Computed values

Compound	System	experiment	Method	Calculated band gap E_g [eV]
gamma-P3N5	pressure: 6 GPa	P3N5 (amorphous): optical gap 5.1 eV (film, approximate value)	HSE06@PBE	4.18